[r2SCAN] Ti5C4Bi [P6_3/mmc]: mean surface energy of the equilibrium shape = 0.65 J/m², share of the equilibrium shape on its main form of face = 77 %, flatness of the equilibrium shape = 6.63, elongation of the equilibrium shape = 1, sphericity of the equilibrium shape = 0.54, formation energy of a 5 nm particle = -0.704 eV per atom
[r2SCAN] TaMo5HTe8 [P3_1]: net magnetic moment = 0.00 μB/atom
[HSE06] NaGaO2 [R-3m]: computed least direct gap = 5.32 eV
[HSE06] ZnAl2As2Te [Pca2_1]: complexity factor of the holes in HSE06 = 0.8, hole mass in HSE06, in the lightest direction = 0.48 mₑ, hole mass in HSE06, in the heaviest direction = 1.04 mₑ, least vertical distance from the holes' band to the next, near its edge, in HSE06 = 0.06 eV, assured complexity factor of the holes in HSE06 = 0.8, assured density-of-states mass of the holes in HSE06 = 0.53 mₑ